Calculated properties

Within r2SCAN+rVV10, ferroelectric orthorhombic (Pca2_1) Hf$_{0.5}$Zr$_{0.5}$O$_2$(111) sandwiched between short-circuited Ir(111) electrodes (6 cation planes thick, ordered alloy, fcc Ir strained to fit the film, abrupt single-domain model, polarization counted from cubic fluorite, with 1/2 O removed and 1/2 N added for each outermost cation at its top interface, polarized away from the top interface, at the interface that the polarization points toward) (remark: not checked against measurements) is found to have a distance along the interface normal from the film's last cations to the 1st electrode layer of 2.76 Å, a buckling of the first electrode layer of 0.17 Å, a Bader charge per unit area of the electrode half nearer the interface of -1.34 e/nm², a mean Bader charge on the outermost oxygen atoms of the film of -1.24 e and a height of the film's outermost O atom relative to its last cation plane of 0.77 Å.

Within PBEsol (partly with r2SCAN force constants) + T-matrix and Boltzmann transport, B-site Na (Na$_\text{B}$) in cubic boron arsenide (F$\bar{4}$3m, No. 216) (charge -2, Na relaxed off the site, like an interstitial beside a vacancy, no free-carrier scattering, 1e20 defects/cm³) (remark: the same calculation in r2SCAN missed its lab check on dopants that give free carriers; from a small supercell, whose images affect the defect strongly; rough, as a distortion around the defect is nearly unstable) is found to have a mean phonon-defect scattering rate τ⁻¹ at 1.5 THz from the mass perturbation V$_M$ alone of 0.0067 ns⁻¹, a mean phonon-defect scattering rate τ⁻¹ at 2 THz from the mass perturbation V$_M$ alone of 0.023 ns⁻¹, a mean phonon-defect scattering rate τ⁻¹ at 3 THz from the mass perturbation V$_M$ alone of 0.15 ns⁻¹, a mean phonon-defect scattering rate τ⁻¹ at 4 THz from the mass perturbation V$_M$ alone of 0.85 ns⁻¹, a mean phonon-defect scattering rate τ⁻¹ at 6 THz from the mass perturbation V$_M$ alone of 1.3 ns⁻¹ and a mean phonon-defect scattering rate τ⁻¹ at 8 THz from the mass perturbation V$_M$ alone of 0.29 ns⁻¹.

Within r2SCAN+rVV10 with HSE06 band edges, Te-site Sb (Sb$_\text{Te}$) in zinc blende cadmium telluride (F$\bar{4}$3m, No. 216) (in the growth that favours it most, with chemical potentials relative to the elements of 0 eV for Sb and -0.87 eV for Te) (remark: not checked against measurements) is found to have a defect formation energy of the +1 charge state for E$_F$ at the valence band edge of 1.10 eV, a defect formation energy of the -1 charge state for E$_F$ at the valence band edge of 1.48 eV and an E$_{form}$ (E$_F$ at midgap) of 0.69 eV.

Within r2SCAN on r2SCAN+rVV10 geometries, a surface Co atom (bonded to 7 Si, and to Ga of the adsorbate; 0.5 Å below the adsorbate-free surface's top heavy atom) beside intact adsorbed GaCl3 on bare CoSi2(111), ending in a Si-Co-Si trilayer (coverage 0.91 per nm²) (remark: partly dissociated, with a bond stretched by over 18%; at best metastable, as a reacted form is lower) is found to have a net Bader charge of the cobalt atom in the ground state of -1.12 e and a Bader charge on Co in the core-hole state, including the charge of the hole of -0.83 e.

Within HSE06 on r2SCAN geometries, an In atom (neighbours O at 2.16, 2.20, 2.22, 2.23 and 2.26 Å; H at 2.34 Å; nearest metal Zn at 3.14 Å; 1.89 Å from the defect) at an O vacancy holding one H (charge 0; as H on metal; the missing O was bonded to 1 In, 2 Ga and 1 Zn; nearest metals Ga at 1.8 Å, In at 1.9 Å, Zn at 2.6 Å, Ga at 2.6 Å and In at 3.6 Å) in amorphous In-Ga-Zn oxide (In:Ga:Zn = 1:2:1) (remark: not checked against measurements; a learned potential made the glass; this method's Ga and In couplings were 30 to 70% too small in two measured radicals; the isotropic part lacks core polarization; this form is never the stable one in HSE06) is found to have a ¹¹⁵In isotropic hyperfine coupling constant of 1171 MHz, a principal hyperfine parameter A$_{ii}$ of ¹¹⁵In (smallest in magnitude) of 1124 MHz, a principal value of A(¹¹⁵In) with the second-largest magnitude of 1124 MHz and a ¹¹⁵In HFCC (largest-magnitude principal component) of 1265 MHz.

A suspended (110)-oriented film, 0.62 nm in thickness, of CoSi (cobalt monosilicide) (P2$_1$3, No. 198) (12 atomic layers, both faces Si-terminated and cut 0.58 Å above the next Co/Si layer, with 3.7 H atoms/nm² adsorbed in an ordered layer on the top face) was studied in r2SCAN meta-GGA (remark: magnetic here, unlike the bulk, perhaps spuriously; functionals differ widely on its moments), where its maximum atomic magnetic moment equals 1.05 μB, its lowest site magnetic moment (largest moment taken as positive) equals -0.03 μB and its net total of the atom-resolved magnetic moments (17-atom cell) equals 3.40 μB.

Within r2SCAN+rVV10, α-PbO2-type TiO2 with 1 Ga for Ti and 1 V for Ti in 16 formula units (lowest arrangement found, stress-free, space group C2) (remark: not checked against measurements; the α-PbO2-type cell's phonons weren't tested) is found to have a shortest cell length of 4.524 Å, a median of the lattice constants a, b and c of 4.878 Å, a largest unit cell length of 5.498 Å, a volume per formula unit of 30.33 Å^3 and a maximum ionic displacement relative to the ideal sites of 0.11 Å.

Within r2SCAN meta-GGA, an O atom (bonded to 3 In and 1 Zn; 3.69 Å from the defect) at an O vacancy holding one H (charge -1; as H on metal; the missing O was bonded to 1 In, 1 Ga and 1 Zn; nearest metals In at 1.8 Å, Zn at 2.1 Å, Ga at 2.3 Å, In at 3.2 Å and In at 3.3 Å) in amorphous mixed oxide of indium, gallium and zinc in the atomic proportions 2:3:1 (remark: not checked against measurements; a learned potential made the glass; it may ionize in a larger cell; metals trap two of the electrons, and in HSE06 such forms are almost never as stable as charge +1; includes a lasting rearrangement of the glass; without the cell's charged background, about 0.2 eV higher per unit of positive charge; with the core hole its sign may differ) is found to have an initial-state O 1s core-level binding energy shift relative to the O average in the defect-free film of -0.53 eV and an O 1s binding energy shift in the initial-state approximation, relative to the same atom without the defect of -0.27 eV.

Within r2SCAN on HSE06 geometries, Cl on O's site next to F on O's site in α-Al2O3 (R-3c) (charge +1, spin 1/2, about C1 symmetry, nucleus: O with 4 Al at 1.83 to 2.04 Å, 2.04 Å from the atom with the most spin) (remark: this charge is never the stable one; in a test radical the isotropic part was over 25% off the all-electron value) is found to have a ¹⁷O A$_{iso}$ of -134 MHz and an electron–nuclear dipolar coupling constant T for ¹⁷O (A∥ = A$_{iso}$ + 2T) of -10.7 MHz.

The Zn–Al complex (Zn$_\text{Ga}$–Al$_\text{Ga}$) in monoclinic gallium oxide (charge 0, spin 1/2, on the Ga site with 4 O at a mean 1.84 Å and the Ga site with 6 O at a mean 2.00 Å, about C1 symmetry, nucleus: Ga with 6 O at 1.93 to 2.09 Å, 3.43 Å from the atom with the most spin) was studied in r2SCAN on HSE06 geometries (remark: the isotropic part lacks core polarization; in a test radical the isotropic part was over 25% off the all-electron value), where its gallium-69 contact hyperfine constant equals -20.0 MHz and its axial hyperfine coupling constant b of ⁶⁹Ga (with A∥ = a + 2b) equals 0.40 MHz.

An O atom (neighbours Zn at 1.94 Å (which has 4 O), Ga at 1.99 Å (5 O), Zn at 2.16 Å (5 O), In at 2.27 Å (6 O)) in amorphous mixed oxide of indium, gallium and zinc in the atomic proportions 2:1:3 (defect-free, quenched sample 6, 1 eV broadening, energy scale calibrated to ZnO's measured peak) was studied in r2SCAN with half a core hole (remark: not checked against measurements; a learned potential made the glass), where its O K-edge absorption cross section at the 1st of 2 peaks equals 1.00 Mb and its X-ray absorption cross-section σ at the 2nd of 2 O K-edge peaks equals 1.12 Mb.

Within LAK on r2SCAN geometries, InAlP$_2$ (space group P-4m2) with 12.5% of the Al atoms replaced by C (1.4×10²¹ cm⁻³) (ordered alloy, periodic array of neutral dopants, at the undoped r2SCAN lattice, site symmetry m, no spin-orbit coupling) (remark: not checked against measurements; another form is close in energy, and other methods may prefer it; the valence band edge is ill-defined) is found to have a calculated mean energy of the third-lowest minority-spin impurity band in the gap (above the valence band edge) of 2.22 eV, a calculated bottom of the third-lowest minority-spin impurity band in the gap (above the valence band edge) of 1.96 eV, a calculated top of the third-lowest minority-spin impurity band in the gap (above the valence band edge) of 2.43 eV, a filling of the third-lowest minority-spin impurity band in the gap of 0.0 %, a share on C of the third-lowest minority-spin impurity band in the gap of 15 % and a share on C's neighbors of the third-lowest minority-spin impurity band in the gap of 27 %.

Within r2SCAN with HSE06 band edges, P on O's site in ferroelectric LiTaO3 (R3c) (in the growth that favours it most, with chemical potentials relative to the elements of -0.2 eV for P and -3.63 eV for O) (remark: an unsure finite-size correction; not checked against measurements) is found to have an E$_{form}$ (E$_F$ at midgap) of -0.37 eV.

Within RPBE//rev-vdW-DF2, Ir(CH2CHCH2)3 adsorbed on Ir(211) precovered with 7.7 CO per nm² (1.82 nm² cell) (remark: the same calculation in rev-vdW-DF2 missed its lab check on clean surfaces) is found to have a ΔE$_{ads}$ (negative for stable adsorption) of 1.54 eV and a coverage-induced change in adsorption energy from the clean surface (positive if weaker) of 4.39 eV.

Within HSE06 hybrid DFT, gallium vacancy in the vicinity of the interface between a pseudomorphic In$_{0.5}$Ga$_{0.5}$As layer and InP(001) (8.1 Å into the In0.5Ga0.5As from interface 1, at a site bonded to 4 As) (remark: one site in one model; the defect moves or rebonds away from this site) is found to have a total spin magnetic moment (q = +2) of 1 μB, a shortest As-As distance across the vacancy in charge state +2 of 2.47 Å and a peak single-atom spin from Hirshfeld population analysis, on In, in the +2 charge state of 0.21 μB.

Within r2SCAN meta-GGA, an O atom (bonded to 1 Ga and 2 Zn; 3.49 Å from the defect) at an O vacancy (charge 0; the missing O was bonded to 1 In, 1 Ga and 1 Zn; nearest metals Ga at 1.7 Å, Zn at 1.9 Å, In at 2.4 Å, Zn at 3.0 Å and Zn at 3.5 Å) in amorphous mixed oxide of indium, gallium and zinc in the atomic proportions 4:2:3 (remark: not checked against measurements; a learned potential made the glass; with the core hole its sign may differ) is found to have an initial-state O 1s core-level binding energy shift relative to the O average in the defect-free film of -0.98 eV and an O 1s binding energy shift in the initial-state approximation, relative to the same atom without the defect of -0.03 eV.